Computed values

* HfTiCu4Al2 (space group P-6m2): DFT (r2SCAN) density of states N(E) averaged over approximately EF ± 0.2 eV 0.347 states/eV per atom
* HfSeTe (space group P3m1): sX-LDA density of states N(E) averaged over approximately EF ± 0.2 eV 0.199 states/eV per atom
* La6LuScO2 (space group Fm-3m): HSEsol density of states N(E) averaged over approximately EF ± 0.2 eV 0.595 states/eV per atom
* ScAgCd2 (space group Fm-3m), +1.6% biaxial strain in the (111) plane: TM density of states N(E) averaged over approximately EF ± 0.2 eV 0.447 states/eV per atom, Fermi-surface average of vF 5.572 10⁵ m/s, ΔE vs. the undeformed cell 5.044 meV atom⁻¹, mean biaxial stress (tension positive) 3.005 GPa
* LaIrPt (space group Imma): DFT (r2SCAN) density of states N(E) averaged over approximately EF ± 0.2 eV 0.642 states/eV per atom
* Sc4As3Se (space group Cmmm), on the lattice of Sc4Sb3Se: OFR2 density of states N(E) averaged over approximately EF ± 0.2 eV 0.336 states/eV per atom
* TaSn (space group P213): r²SCAN+SOC density of states N(E) averaged over approximately EF ± 0.2 eV 0.336 states/eV per atom
* ZrNbSe4 (space group P2/m): r²SCAN+rVV10 density of states N(E) averaged over approximately EF ± 0.2 eV 0.429 states/eV per atom, shear modulus (VRH average) 28.04 GPa, isotropic Young's modulus in the Voigt–Reuss–Hill (VRH) scheme 67.89 GPa, νH 0.210